DFT results

Crystal; Space group; System; Theory; Remark; Result
wurtzite GaN; -; iron–magnesium defect pair (Fe_Ga–Mg_Ga), charge -1, spin 5/2, about Cs symmetry, nucleus: N with 2 Ga at 1.91 Å, 1 Fe at 1.92 Å and 1 Mg at 2.04 Å, 1.92 Å from the atom with the most spin; PBEsol on HSE06 geometries; -; "isotropic ¹⁴N hyperfine coupling a 4.46 MHz; axial ¹⁴N hyperfine coupling b (A∥ = a + 2b) 0.76 MHz; quadrupole coupling eQVzz/h of ¹⁴N -1.35 MHz; net spin on the atom (in its Voronoi cell) 0.260 electrons"
beta-Si3N4; P63/m; Hf on Si's site next to a vacancy of N, charge 0, spin 1/2, on the N site with 3 Si at a mean 1.73 Å, about Cs symmetry, nucleus: N with 3 Si at 1.72 to 1.73 Å, 3.82 Å from the atom with the most spin, mean of 2 alike; r2SCAN on HSE06 geometries; in a test radical the isotropic part was over 25% off the all-electron value; "isotropic ¹⁴N hyperfine coupling a 4.86 MHz; axial ¹⁴N hyperfine coupling b (A∥ = a + 2b) 0.86 MHz"
h-BN; P6_3/mmc; nitrogen–hydrogen defect pair (N_B–H_i), at the measured lattice, charge 0, spin 1/2, about Cs symmetry, nucleus: N with 1 N at 1.40 Å and 2 B at 1.44 to 1.48 Å, 1.4 Å from the atom with the most spin, mean of 2 alike; r2SCAN on HSE06 geometries; in a test radical the isotropic part was over 25% off the all-electron value; "isotropic ¹⁴N hyperfine coupling a 1.72 MHz; axial ¹⁴N hyperfine coupling b (A∥ = a + 2b) 3.56 MHz"
Si2N2O; Cmc21; Al on Si's site next to O on N's site, charge -1, spin 1/2, about C1 symmetry, nucleus: N with 3 Si at 1.72 to 1.74 Å, 1.74 Å from the atom with the most spin; HSE06; this charge is never the stable one; "isotropic ¹⁴N hyperfine coupling a 25.3 MHz; axial ¹⁴N hyperfine coupling b (A∥ = a + 2b) 3.27 MHz; quadrupole coupling eQVzz/h of ¹⁴N -2.11 MHz; field-gradient asymmetry η 0.31; net spin on the atom (in its Voronoi cell) 0.065 electrons; net s spin on the atom (in its PAW sphere) 0.009 electrons"
wurtzite AlN; -; boron–yttrium defect pair (B_Al–Y_Al), charge -1, spin 1/2, about Cs symmetry, nucleus: N with 1 B at 1.52 Å, 2 Al at 1.86 Å and 1 Y at 2.17 Å, 1.52 Å from the atom with the most spin; r2SCAN on HSE06 geometries; in a test radical the isotropic part was over 25% off the all-electron value; "isotropic ¹⁴N hyperfine coupling a 5.45 MHz; axial ¹⁴N hyperfine coupling b (A∥ = a + 2b) 2.43 MHz"